| crystal | theory | remark | result |
|---|---|---|---|
| P-4m2 AlInAs2(112) [zincblende (110)] on I-42d CdSnAs2(110), fit 3 | r2SCAN+rVV10 | - | interfacial work of separation 1.46 J/m²; shortest interfacial contact distance 2.44 Å; interfacial dipole step Δ$_{dip}$ 0.04 eV |
| 413 MAX phase AlTi$_{4}$N$_{3}$(0001) grown on trigonal Ge$_{2}$Sb$_{2}$Te$_{5}$(0001) | r2SCAN+rVV10 | this method failed a lab check: work of separation | interfacial work of separation 1.97 J/m² |
| trigonal Ni$_{2}$In$_{3}$(0001) grown on tetragonal BaSe$_{3}$(100) | r2SCAN+rVV10 | this method failed a lab check: work of separation | interfacial work of separation 1.81 J/m² |
| cubic ZnS(100) grown on tetragonal Cu$_{2}$HgGeS$_{4}$(001) | r2SCAN+rVV10 | - | interfacial work of separation 1.22 J/m²; shortest interfacial contact distance 2.27 Å; interface dipole (ID) 0.70 eV |